DFT results

We ran DFT-PBEsol on MnFePtCo [P4mm] and found that its mean atomic volume is 12.6 Å³ per atom.